Within r2SCAN+U, paramontroseite vanadium(IV) oxide is found to have a formation enthalpy of -2.38 eV per atom. In the lab, VO2 (P21/c) shows a formation enthalpy of -715.5 kJ/mol (298 K).
Within r2SCAN, a random alloy of Zr3.75Ti1.25Si3 in P63/mcm is found to have a formation enthalpy of -0.82 eV per atom.
Within r2SCAN, Mo15S19 in P63/m is found to have a formation enthalpy of -0.75 eV per atom.
hollandite-type AgMn4O8 was studied in r2SCAN, where its formation enthalpy equals -1.84 eV per atom.
Within r2SCAN, zinc gallium oxide (ZnGa2O4) in Imma is found to have a formation enthalpy of -1.96 eV per atom.
Within r2SCAN+rVV10, a configurationally random alloy of Pb0.233La0.767S in Fm-3m is found to have a formation enthalpy of -1.99 eV per atom.
TlCaVO4 in P21/m was studied in r2SCAN+rVV10, where its formation enthalpy equals -2.53 eV per atom.
Ca6Ni2Ag in Immm was studied in r2SCAN, where its formation enthalpy equals -0.08 eV per atom.
A configurationally random alloy of NbN0.5S0.5 in P-6m2 was studied in r2SCAN, where its formation enthalpy equals -0.99 eV per atom.
Within r2SCAN, a configurationally random alloy of MoC0.5P0.5 in P-6m2 is found to have a formation enthalpy of -0.25 eV per atom.
Within r2SCAN, SnNbS2 in P63/mmc is found to have a formation enthalpy of -0.98 eV per atom.
Ca2GeI6 in P-31m was studied in r2SCAN+rVV10, where its formation enthalpy equals -1.33 eV per atom.
A random alloy of Nb0.5Au0.5 in Im-3m was studied in r2SCAN (remark: The cell didn't keep the structure that is given, since its atoms lie 0.33 Å (rms) from their sites and it was strained by 9%, so its values are those of a distorted form), where its formation enthalpy equals -0.04 eV per atom.
A configurationally random alloy of Ni3Ge0.75Fe0.25 in Pm-3m was studied in r2SCAN, where its formation enthalpy equals -0.20 eV per atom.
Within r2SCAN+rVV10, Sr6NiRh in C2/m is found to have a formation enthalpy of -0.04 eV per atom.
A configurationally random alloy of Hf0.733Np0.267N in Fm-3m was studied in r2SCAN, where its formation enthalpy equals -1.80 eV per atom.